DFT results

K$_{4}$IBrCl$_{2}$F$_{4}$ (Amm2) (-3% (001) biaxial strain) was studied in r2SCAN, where its calculated energy gap equals 2.23 eV.
Within HSE06, ZrIr$_{2}$Zn (Fm-3m) (with the lattice vectors of ZrCu$_{2}$Zn) is found to have a calculated energy gap of 0.00 eV.
Within r2SCAN, SnGeSi$_{6}$ (Pmm2) (sheared by +4.5% between the [010] and [001] axes) is found to have a calculated energy gap of 0.35 eV.
GeSi5C6 (Pmm2) (on the lattice of SnSi5C6) was studied in DD-PBE0, where its calculated energy gap equals 2.19 eV.
As measured, unstrained ZnS (phase not stated) has a band gap of 3.68 eV (bulk, approximate value). zinc sulfide (P6$_{3}$mc) (+0.5% uniaxial strain parallel to [1-100]) was studied in CAM-B3LYP, where its calculated energy gap equals 5.98 eV.
Sc$_{5}$In (P-62m) was studied in HSE06, where its calculated energy gap equals 0.00 eV.
As measured, SrSe (NaCl type, Fm-3m) has an optical gap of 3.73 eV (300 K, absorption edge). strontium selenide (R3m) was studied in r2SCAN, where its calculated energy gap equals 2.73 eV.
Within PBEsol, BaPt (P63/mmc) is found to have a calculated energy gap of 0.00 eV.
Within HSE06, CdHfF$_{6}$ (Fm-3m) is found to have a calculated energy gap of 8.06 eV.
VCu2Al (Fm-3m) was studied in LDA (VWN), where its calculated energy gap equals 0.00 eV.
Within PBEsol, Zr2Pt2GaP (I-42d) is found to have a calculated energy gap of 1.13 eV.
Y$_{3}$Sc$_{2}$AlN$_{6}$ (P4/mmm) was studied in HSE06, where its calculated energy gap equals 1.03 eV.
Within HSE06, BaSr3Cl4I4 (I4mm) is found to have a calculated energy gap of 3.90 eV.
PtLi$_{3}$ (Pmmm) was studied in LDA, where its calculated energy gap equals 0.00 eV.
TaFe4Pd (F-43m) was studied in HSE06, where its calculated energy gap equals 0.00 eV.
Within LDA, LuCuSi (P63mc) (+3% biaxial strain in the (0001) plane) is found to have a calculated energy gap of 0.00 eV.